Computed values

compound & symmetry & case & method & remark & relaxed work of separation (both faces together) [J/m²] \\
\hline
copper & Fm-3m & cleavage through a sheet of Ru on Cu sites in the (111) plane, ruthenium sheet concentration 4.52/nm², equivalent to 1 in every 4 primitive planar cells, neutral supercell, split at an interlayer distance of 2.06 Å & PBEsol on rescaled r²SCAN geometries & not checked against measurements; may be of another magnetic state & 3.56 \\
cobalt metal & P6_3/mmc & cleavage through a sheet of Y on Co sites in the (0001) plane, yttrium sheet concentration 4.78/nm², equivalent to 1 in every 4 primitive planar cells, neutral supercell, split at an interlayer distance of 1.98 Å & r²SCAN on rescaled PBEsol geometries & not checked against measurements & 1.924 \\
aluminium & Fm-3m & cleavage through a sheet of interstitial H in the (111) plane, hydrogen sheet concentration 7.26/nm², equivalent to 1 in every 2 primitive planar cells, neutral supercell, split at an interlayer distance of 2.30 Å & r2SCAN meta-GGA & not checked against measurements & 1.163 \\